First-principles data

With HSE06-D3(BJ)//r2SCAN+rVV10, we obtain for tricarbonyl(2,3-dimethylbutadiene)ruthenium adsorbed on a full inhibitor layer of trimethoxy(propyl)silane (bound by Si(nPr)(OMe)3 + H* → SiC5H13O2* + CH4O; 2.8 per nm²) on amorphous SiO2 film surface with an areal OH density of 4.1/nm² (slab cell with a surface area of 1.45 nm²) (remark: not checked against measurements; one patch of a glass that a learned potential made; the slab has a lower form) a molecular adsorption energy (negative if bound) of -0.61 eV.